formula	system	method	remark	net atoms-in-molecules (Bader) charge on the adsorbate [e]	work function change upon adsorption [eV]
HI adsorbed on bare Mo(110)	coverage 0.89 per nm², intact	r2SCAN+rVV10	at best metastable, as a reacted form is lower in r2SCAN+rVV10	-0.11	-0.49